am-In$_2$O$_3$, In atom (bonded to 4 O; to 5 O without the defect; 2.30 Å from the defect) at an O vacancy (charge 0; the missing O was bonded to 4 In; nearest metals In at 1.9 Å, In at 2.1 Å, In at 2.3 Å, In at 2.8 Å and In at 3.9 Å) by r²SCAN (remark: not checked against measurements; a learned potential made the glass; the structure isn't a minimum in HSE06; it may ionize in a larger cell; with the core hole its sign may differ) -> initial-state contribution to the In 1s binding energy shift from the average over In atoms in the defect-free film 0.30 eV, In 1s binding energy shift in the initial-state approximation, relative to the same atom without the defect 0.42 eV
amorphous indium gallium oxide with an atomic In:Ga ratio of 1:2, In atom (bonded to 5 O; 3.67 Å from the defect) at an O vacancy (charge +2; the missing O was bonded to 1 In and 2 Ga; nearest metals Ga at 2.1 Å, Ga at 2.2 Å, In at 2.9 Å, In at 3.3 Å and Ga at 3.4 Å) by r²SCAN (remark: not checked against measurements; a learned potential made the glass; without the cell's charged background, about 0.2 eV higher per unit of positive charge; with the core hole its sign may differ) -> initial-state contribution to the In 1s binding energy shift from the average over In atoms in the defect-free film 0.50 eV, In 1s binding energy shift in the initial-state approximation, relative to the same atom without the defect 0.24 eV
a-InGaZnO (In:Ga:Zn = 3:1:1), In atom (bonded to 6 O; 3.38 Å from the defect) at interstitial H (charge -1; as a hydroxyl; nearest metals In at 2.6 Å, Zn at 2.8 Å, In at 2.8 Å, In at 2.9 Å and In at 3.0 Å) by r²SCAN (remark: not checked against measurements; a learned potential made the glass; it may ionize in a larger cell; metals trap two of the electrons, and in HSE06 such forms are almost never as stable as charge +1; includes a lasting rearrangement of the glass; without the cell's charged background, about 0.2 eV higher per unit of positive charge; with the core hole its sign may differ) -> initial-state contribution to the In 1s binding energy shift from the average over In atoms in the defect-free film -0.05 eV, In 1s binding energy shift in the initial-state approximation, relative to the same atom without the defect -0.17 eV
amorphous indium gallium oxide with an atomic In:Ga ratio of 1:5, In atom (bonded to 5 O; 3.49 Å from the defect) at interstitial H (charge -1; as H on metal; nearest metals Ga at 1.5 Å, Ga at 3.0 Å, Ga at 3.0 Å, Ga at 3.2 Å and Ga at 3.3 Å) by r²SCAN (remark: not checked against measurements; a learned potential made the glass; usually not the lowest form at this charge; without the cell's charged background, about 0.2 eV higher per unit of positive charge; with the core hole its sign may differ) -> initial-state contribution to the In 1s binding energy shift from the average over In atoms in the defect-free film 0.49 eV, In 1s binding energy shift in the initial-state approximation, relative to the same atom without the defect -0.05 eV